First-principles data

Within AM05, Ga3AlPAs3 (Cm) is found to have a formation energy of -0.37 eV per atom.
TiSi2O6 (C2) (+1.5% biaxial strain in the (001) plane, other dimensions held) was studied in MACE-MPA-0+D3(BJ) (machine-learned potential), where its energy relative to the unstrained cell equals 1.554 meV/atom and its mean in-plane stress, positive in tension equals 1.127 GPa.
LaLuO3 (R-3c) (P = 8 GPa) was studied in revPBE+D3(BJ), where its calculated band gap equals 3.96 eV. Experiment gives LaLuO3 (perovskite, Pnma) at ambient pressure an optical gap of 5.6 eV.
CoPd (P-6m2) (on the lattice of CoAg) was studied in DFT (PBEsol), where its calculated band gap equals 0.00 eV. As measured, unstrained Pd0.5Co0.5 (alloy) has a band gap of 0 eV (metallic, no gap).
Fe2CoNi (P4mm) (+1.5% [100] uniaxial strain) was studied in DFT (PBEsol), where its density of states within about 0.4 eV of the Fermi level equals 1.073 states/eV per atom, its spin polarisation near the Fermi level equals -33.32 %, its largest spin moment on one atom equals 2.610 μB and its uniaxial stress, positive in tension equals 1.807 GPa.
Within PBEsol+D3, Mg2GaAl3O8 (Cm) (+1.5% uniaxial strain along [010], other dimensions held) is found to have a mean electron effective mass of 0.33 electron masses.
Within MACE-MPA-0+D3(BJ) (machine-learned potential), MgPbHfTiO6 (F-43m) is found to have a formation energy of -2.68 eV per atom.
NaLiTaNbO6 (R3) (biaxial ε_∥ = +1.5%, (0001) plane) was studied in PET-OMat-S (machine-learned potential), where its volume equals 12.1 Å³ per atom.